Calculated properties

Calculations on a free-standing 1.99 nm thick (001) film of Al₃Hf in #139 (D022-ordered, 9-monolayer slab, Al termination at both surfaces) with r2SCAN meta-GGA yield a relaxed interlayer spacing (layers 1 and 2 from the top) of 2.130 Å, a relaxed interlayer spacing (layers 2 and 3 from the top) of 2.163 Å and a relaxed interlayer spacing (layers 3 and 4 from the top) of 2.227 Å.
With HSE06 on r²SCAN geometries, we obtain for an O atom (bonded to 4 In; 2.59 Å from the defect) at interstitial H (charge -1; as H on metal; nearest metals Ga at 1.7 Å, In at 1.9 Å, Ga at 2.9 Å, Ga at 3.0 Å and In at 3.5 Å) in amorphous InGaO_x (In/Ga = 1/1) (remark: such values missed their lab check; a learned potential made the glass; usually not the lowest form at this charge) a quadrupole coupling C_Q of ¹⁷O of 3.39 MHz.
With HSE06 on r²SCAN geometries, we obtain for a Zn atom (neighbours O at 1.80, 1.84 and 2.06 Å; nearest metal Ga at 2.75 Å; 2.06 Å from the defect) at an O vacancy (charge +2; the missing O was bonded to 1 Ga and 3 Zn; nearest metals Ga at 2.0 Å, Zn at 2.1 Å, Zn at 2.6 Å, Zn at 2.7 Å and Ga at 3.2 Å) in amorphous GaZnO_x (Ga/Zn = 1/5) (remark: such values missed their lab check; a learned potential made the glass; the sign means little, as η is near 1) a quadrupole coupling C_Q of ⁶⁷Zn of -53.0 MHz and a field-gradient asymmetry η of 0.98.
With harmonic transition-state theory on RPBE//rev-vdW-DF2, we obtain for SiH₃N(CH₃)₂* → SiH₂N(CH₃)₂* + H* on F-precovered, Si-terminated tetragonal MoSi₂(112) (14.5 F/nm²) (periodic surface cell of 1.24 square nanometres) (remark: the layer has a lower arrangement that the search missed; the barrier may be too high, as the path starts above the reactants' lowest state; the surface itself rearranges; the layer rearranges into a higher form than its reference, and a lower one may exist; may include a further rebuilding of the surface; may be too fast, as any rise to the separated fragments isn't counted) a log10 of the reaction probability per collision from the gas (300 °C, if the layer doesn't block it) of -20.6.
With RPBE, we obtain for an Ir monomer at a close-packed step on Au(100) (remark: the adatom is metastable, as it's lower once it enters or rearranges the surface; functionals disagree on its spin) an energy at the step's foot relative to the terrace of -0.160 eV.
With PBEsol (partly with r²SCAN force constants) + T-matrix and Boltzmann transport, we obtain for an Ag atom occupying a Si lattice site (AgSi) in 4H-SiC (4H polytype, hexagonal silicon site, q = -1, 2 unpaired spins, without phonon-carrier scattering, orientation-averaged) (remark: the same calculation in r2SCAN missed its lab check on dopants that give free carriers; the defect's scattering is probably a little low; leaves out scattering by the defect's spin or reorientation; may not be converged in the phonon mesh; rough, as its electronic state depends on the k-points; the force constants are rough; sensitive to a small gap between the defect's levels) a lattice thermal conductivity at 300 K (1e17 defects/cm³) of 419 W/(m K), a lattice thermal conductivity at 300 K (1e18 defects/cm³) of 380 W/(m K), a lattice thermal conductivity at 300 K (1e19 defects/cm³) of 263 W/(m K) and a lattice thermal conductivity at 300 K (1e20 defects/cm³) of 112 W/(m K).
With RPBE//r²SCAN+rVV10, we obtain for the reaction CH4(g) → CH3* + H* (dissociative adsorption; CH3 goes to the In rest atom and H to the In adatom) at an adatom and the nearest rest atom (bare In and bare In) on clean InN(0001) surface with indium adatoms in a (2×2) arrangement (1.30 nm² simulation cell) (remark: r2SCAN+rVV10 missed its lab check on barriers; its electronic state is in doubt; the path was followed in a higher electronic state) a transition-state energy (relative to the separated reactants) of 2.04 eV and a reverse barrier of 1.74 eV.
Calculations on an In atom (bonded to 6 O at 2.09 to 2.38 Å) (the lower in coupling of 2 such) in amorphous InGaO_x (In/Ga = 3/1) (sample 8, generated by quenching, no defect introduced) with r²SCAN with semicore states (remark: such values missed their lab check, which had only other elements; a learned potential made the glass) yield a quadrupole coupling C_Q of ¹¹⁵In of -228 MHz.
Calculations on an O atom (neighbours Ga at 1.89 Å (which has 4 O), In at 2.25 Å (6 O), In at 2.26 Å (6 O), In at 2.36 Å (6 O)) in amorphous In-Ga oxide (In:Ga = 2:1) (defect-free, quenched sample 8, 1 eV broadening, energy scale calibrated to ZnO's measured peak) with r²SCAN with half a core hole (remark: such values missed their lab check; a learned potential made the glass) yield an onset of the O K-edge absorption (where the cross-section reaches 0.25 Mb) of 532.16 eV, a centroid of the O K-edge absorption (over 528 to 548 eV) of 538.13 eV, a peak energy of the O K-edge absorption (1st of 2 peaks) of 534.4 eV and a peak energy of the O K-edge absorption (2nd of 2 peaks) of 538.2 eV.
With rev-vdW-DF2, we obtain for the surface step cod* → cyclo[CCH₂CH₂CHCHCH₂CH₂CH]* + H* on Rh(100) (cod: 1,5-cyclooctadiene) (remark: not checked against measurements) a reaction energy (each species adsorbed separately) of -0.37 eV.
Calculations on the first transition state in the aqueous cleavage of the Si-N bond of Si(OSiH3)3-NHSiH3 (a cluster model of silicon oxynitride) by H3PO4 with H3O⁺ (3 further explicit waters, etchant at 1 mol/L, its parts already together, associative path; at this point: Si-O forms) with ωB97M-V/SMD//B3LYP-D4 yield a Si-N Wiberg bond order (bond to the leaving group) of 0.52, an intrinsic atomic orbital charge on the central Si of 1.89 e, an intrinsic atomic orbital charge on the leaving N of -0.95 e and a Si-O Wiberg bond order (forming bond) of 0.17.
Calculations on the reaction HCOOH* + Cl* → HCOO* + HCl* on Ir(111) precovered with 7.8 Cl per nm² (1.03 nm² cell) with RPBE//rev-vdW-DF2 (remark: the search may have missed a lower arrangement of the layer) yield an activation barrier from the separately adsorbed reactants of 1.77 eV and a reverse activation barrier from the separately adsorbed products of 1.26 eV.
With HSE06 on r²SCAN geometries, we obtain for an O atom (bonded to 3 Ga and 1 Zn; to 2 Ga and 1 Zn without the defect; 2.39 Å from the defect) at an O vacancy holding two H (charge 0; as two H on metals; the missing O was bonded to 2 Ga and 2 Zn; nearest metals Zn at 1.7 Å, Ga at 2.0 Å, Ga at 2.2 Å, Zn at 2.4 Å and Zn at 3.5 Å) in amorphous GaZnO_x (Ga/Zn = 2/1) (remark: such values missed their lab check; a learned potential made the glass) a quadrupole coupling C_Q of ¹⁷O of 3.34 MHz.
With rev-vdW-DF2, we obtain for decomposition of Si₂Cl₆* to SiCl₂SiCl₃* + Cl* on Co/Si-terminated CoSi(100) preloaded with 1.9 (EtCp)/nm² (periodic surface cell of 1.56 square nanometres) a Si-Cl distance in the transition state (breaking bond) of 2.87 Å, a magnitude of the transition state's imaginary frequency (rigid slab) of 54 cm-1, a net Bader charge on the adsorbate in the transition state of -0.82 e and a zero-point correction to the forward barrier of -0.01 eV.
With ωB97M-V//r²SCAN+rVV10, we obtain for hexafluorobutadiene adsorbed on bare MgO(100) (intact molecule, surface coverage 0.71 nm^-2) (remark: not checked against measurements; at best metastable, as a reacted form is lower in r2SCAN+rVV10) an adsorption energy (negative if bound) of -1.14 eV.
Calculations on a metal with a share of the trapped electrons at an O vacancy holding one H (charge -1; with two electrons trapped on metals) in amorphous multicomponent oxide with In, Ga and Zn cations in a mole ratio of 10:1:1 with LAK ΔSCF on r²SCAN geometries (remark: not checked against measurements; a learned potential made the glass; without the cell's charged background, about 0.2 eV higher per unit of positive charge; most sites may ionize in a larger cell; some sites aren't minima in HSE06; some sites include a lasting rearrangement of the glass; most sites are probably less stable than at charge +1) yield a core-level In 3d binding-energy shift (relative to its element's mean in the defect-free film, mean over the 6 sites where it's bonded to 3 O) of -0.38 eV, a core-level In 3d binding-energy shift (relative to its element's mean in the defect-free film, mean over the 4 sites where it's bonded to 3 O and 1 H) of -0.26 eV and a core-level In 3d binding-energy shift (relative to its element's mean in the defect-free film, mean over the 20 sites where it's bonded to 4 O) of -0.40 eV.
With PBEsol at r²SCAN's lattice, we obtain for a Zr atom occupying an Al lattice site paired with H at an interstitial site (Zr_Al–Hᵢ) in AlN (charge -1, Cs symmetry, local vibrational mode: the 3rd highest of 3) a harmonic wavenumber of 1199 cm-1.
Calculations on a Ga atom occupying a Zr lattice site (GaZr) in monoclinic ZrO₂ in #14 (charge 0, spin 1/2, about C1 symmetry, nucleus: Zr with 7 O at 2.03 to 2.28 Å, 2.28 Å from the atom with the most spin) with HSE06 hybrid DFT (remark: a lower, rearranged state exists; the isotropic part is numerically unsure by about 3 MHz; the isotropic part lacks core polarization) yield a principal ⁹¹Zr hyperfine value (smallest in size) of 8.89 MHz, a principal ⁹¹Zr hyperfine value (middle in size) of 9.40 MHz and a principal ⁹¹Zr hyperfine value (largest in size) of 11.0 MHz.
With r2SCAN meta-GGA, we obtain for an O atom (bonded to 1 Ga and 3 Zn; 3.12 Å from the defect) at an O vacancy with one H 2.2 Å away (charge -1; as H on metal; the missing O was bonded to 1 Ga and 3 Zn; the metals nearest to the vacant site are Zn at 1.5 Å, Zn at 1.9 Å, Zn at 2.1 Å, Ga at 2.3 Å and Ga at 3.4 Å) in amorphous GaZnO_x (Ga/Zn = 1/1) (remark: not checked against measurements; a learned potential made the glass; the structure isn't a minimum in HSE06; metals trap two of the electrons; without the cell's charged background, about 0.2 eV higher per unit of positive charge; with the core hole its sign may differ) an initial-state O 1s binding-energy shift (relative to its element's mean in the defect-free film) of -0.05 eV and an initial-state O 1s binding-energy shift (relative to the same atom without the defect) of 0.04 eV.
Calculations on the reaction N-WCl4* + NH3 + NH3 → N-WCl3(NH2)* + NH3·HCl (co-reactant's ligand exchange; following N-H* + WCl5 → N-WCl4* + HCl; the grafted W is bonded to one N of the surface; one surface proton has also moved) on β-Si₃N₄(0001) terminated with 6.0 NH₂ and 6.0 NH groups per nm² (1.50 nm² simulation cell) with HSE06-D3(BJ)//r²SCAN+rVV10 (remark: r2SCAN+rVV10 missed its lab check on barriers) yield an activation barrier (from the adsorbed state) of 1.11 eV, a transition-state energy (relative to the separated reactants) of -0.19 eV and a reverse barrier (from an intermediate) of 0.63 eV.
Calculations on NiI on Al-terminated NiAl(100) with rev-vdW-DF2 (remark: this method missed its lab check) yield a formation energy (against Ni(s), HI(g) and H2(g)) of -2.54 eV.
Calculations on an ordered alloy with In on 1 of 16 Ge sites in Ge in Fd-3m (neutral Ge15In cell of symmetry F-43m, in tension along [111], other stresses relaxed) with r2SCAN meta-GGA yield a strain energy (at 15% tensile strain) of 157.9 meV/atom, a strain energy (at 17.5% tensile strain) of 203.2 meV/atom and a strain energy (at 20% tensile strain) of 247.7 meV/atom.
Calculations on B replacing a host Si atom at the Σ5 (310)[001] symmetric tilt GB of diamond-cubic Si (charge state q = -1, one solute per 0.94 nm² of boundary) with r2SCAN meta-GGA (remark: not checked against measurements; no finite-size charge correction) yield a segregation energy from a substitutional site in bulk Si (negative if bound) (most stable site) of -0.19 eV.
With B3LYP-D4/C-PCM, we obtain for the intermediate species in Sc–N bond rupture via HF attack on ScCl₂(H₂O)-NHSc(OH)₂(H₂O) (a molecular model of ScN) in aqueous medium (3 further explicit waters, etchant at 1 mol/L, a path on which the metal first binds the new group; at this point: with the bond whole and a new group other than water on the metal) a Sc-N distance (bond to the leaving group) of 2.173 Å, a Sc-F distance (new bond) of 1.981 Å and an angle between the new bond and the bond to the leaving group of 98 degrees.
With r2SCAN meta-GGA, we obtain for Ta at the fcc Cu Σ27(115)[11̄0] symmetric tilt grain boundary (1.00 nm² per solute atom) (remark: this method missed its lab check) a segregation energy from a substitutional site in bulk Cu (negative if bound) (most stable site) of -0.57 eV.
Calculations on cleavage of the WCl₄(OH)–Cl bond in gas-phase WCl₅(OH) with CCSD(T)//ωB97X-D3(BJ) (remark: not checked against measurements; some of this molecule's thresholds have a large triples correction) yield a bond dissociation energy at 0 K of 2.07 eV.
Calculations on the aqueous cleavage of the Ge-O bond of Ge(OH)3-OH by OH⁻ (3 further explicit waters, etchant at 1 mol/L, associative path) with LC-ωPBE-D3(BJ)/SMD//B3LYP-D4 (remark: this method missed its lab check) yield a Gibbs energy of the reactant complex relative to the separated reactants (25 °C) of 2.4 kJ/mol, a Gibbs energy of the first transition state relative to the separated reactants (Ge-O forms and H transfer, 25 °C) of 34.0 kJ/mol, a Gibbs energy of the intermediate relative to the separated reactants (adduct, 25 °C) of -5.1 kJ/mol, a Gibbs energy of the second transition state relative to the separated reactants (Ge-O breaks and 2 H transfers, 25 °C) of 35.2 kJ/mol and a Gibbs energy of the product complex relative to the separated reactants (25 °C) of 3.1 kJ/mol.
With r²SCAN on HSE06 geometries, we obtain for a Cl atom occupying an O lattice site paired with a La atom occupying an Al lattice site (ClO–LaAl) in sapphire (Al₂O₃) (defect charge 0, electron spin 1/2, point symmetry ~C1) (remark: this charge is never the stable one) a net spin on all the Al atoms of 0.28 electrons, a net spin on all the Cl atoms of 0.05 electrons, a net spin on all the La atoms of 0.32 electrons and a net spin on all the O atoms of 0.35 electrons.
With r2SCAN meta-GGA, we obtain for a near-interface Si vacancy in HfSiO₄/Si(001) (site coordinated to 4 Si in the Si layer, 1.8 Å below its upper (001) interface with HfSiO₄ (interface 1)) (remark: one site in one model; a nearby site is lower; a lower state of another sort isn't counted; the defect moves or rebonds away from this site; includes a wider rearrangement of the stack; the same calculation in HSE06 missed its lab check) an effective correlation energy U (charge +1) of 0.63 eV.
With LAK on r²SCAN geometries, we obtain for an O atom (neighbours Ga at 1.81 Å (which has 4 O), Ga at 1.87 Å (5 O), Ga at 2.03 Å (6 O); 3.82 Å from the defect) at interstitial H (charge -1; as H on metal; nearest metals Ga at 1.6 Å, Ga at 1.8 Å, Ga at 2.8 Å, Ga at 2.8 Å and Ga at 3.0 Å) in amorphous Ga2O3 (remark: such values missed their lab check; a learned potential made the glass; usually not the lowest form at this charge; includes a lasting rearrangement of the glass) a quadrupole coupling C_Q of ¹⁷O of 3.32 MHz and a field-gradient asymmetry η of 0.57.
Calculations on the etch step F2(g) → F (on a further Si) + F (on the site's neighbour Ge and a further Ge), with the surface's Ge-Ge parted (the first reaction of F2 near the Si-Ge back bond of (*Ge)2(*GeF)SiF) on (2×1) Si₀.₅Ge₀.₅(100) with one fluorine atom chemisorbed on each atom of the surface dimers (at a site with one Si that starts bonded to F at 1.59, Ge at 2.38, Ge at 2.39 and Ge at 2.46 Å, 1.22 nm² cell) with HSE06-D3(BJ)//r²SCAN+rVV10 (remark: not checked against measurements; one random arrangement of the alloy) yield an adsorption energy before reaction (negative if bound) of 0.01 eV and a reaction energy (from the separated reactants to the product) of -5.06 eV.
Calculations on dissolved Ge in ZrSi₂ in #63 (chemical potentials bounded by the elemental phases or spontaneous vacancy formation, competing compounds not considered) with RPBE on r²SCAN geometries (remark: the same calculation in r2SCAN missed its lab check) yield an equilibrium activation energy of diffusion by Si vacancies, from its most stable site (Zr-rich) of 1.06 eV and an equilibrium activation energy of diffusion by Si vacancies, from its most stable site (Si-rich) of 1.89 eV.